Computed values

HSE gives a S_N center (site 1 of 3) in HfZrCN (space group P3m1, trigonal) (1 of 9 replaced) an energy of substitution of 1.92 eV.